Calculated properties

- amorphous ZrO2 on amorphous SiO2, Si atom (bonded to 3 O at 1.61 to 1.65 Å and 1 Si at 2.58 Å; 1.4 Å from the defect's centre; 3.4 Å into the amorphous SiO2 from the interface) at an O vacancy (charge 0; 3.1 Å into the amorphous SiO2 from the interface) in a stack: PBEsol ΔSCF on HSE06 geometries (remark: atoms' shifts narrowly missed their lab check; one small model of the interface; the frozen core made Si's shifts 12% too large in test molecules) ΔEB(Si 2p) referenced to the average line position inside the a-SiO2 layer without the defect -0.38 eV, Si 2p binding energy shift due to initial-state effects, relative to the line averaged over the interior of the amorphous SiO2 before the defect is introduced 0.30 eV, final-state relaxation component of the silicon 2p photoemission shift from the average line inside the amorphous SiO2 before the defect is introduced -0.68 eV
- Al2O3/Si(001) stack, Si atom (bonded to 4 Si at 2.35 to 2.37 Å; 4.1 Å from the defect's centre; 8.6 Å into the Si from the interface) at interstitial H (charge +1; 7.8 Å into the Si from the interface) in a stack: HSE06 ΔSCF (remark: atoms' shifts narrowly missed their lab check; one small model of the interface; the frozen core made Si's shifts 12% too large in test molecules) Si 2p binding energy minus its mean over interior atoms of the silicon without the defect 0.42 eV
- Si4O5N2/Si(001) stack, Si atom (bonded to 1 N at 1.80 Å and 3 Si at 2.29 to 2.45 Å; 1.0 Å from the defect's centre; 1.3 Å into the amorphous Si4O5N2 from the interface) at an N vacancy (charge -1; 1.6 Å into the amorphous Si4O5N2 from the interface) in a stack: r2SCAN ΔSCF on HSE06 geometries (remark: atoms' shifts narrowly missed their lab check; one small model of the interface; the frozen core made Si's shifts 12% too large in test molecules; includes this model's interface dipole; not converged with the cell's size) Si 2p binding energy minus its mean over interior atoms of the silicon without the defect 0.41 eV
- heterostructure of SiO2 on 4H-SiC with (1-100) substrate orientation, Si atom (bonded to 4 C at 1.86 to 1.89 Å; 2.6 Å from the defect's centre; 4.7 Å into the 4H-SiC from the interface) at interstitial H (charge +1; 2.9 Å into the 4H-SiC from the interface) in a stack: r2SCAN ΔSCF on HSE06 geometries (remark: atoms' shifts narrowly missed their lab check; one small model of the interface; the frozen core made Si's shifts 12% too large in test molecules) Si 2p BE shift (reference: mean peak position inside defect-free 4H-SiC) 0.42 eV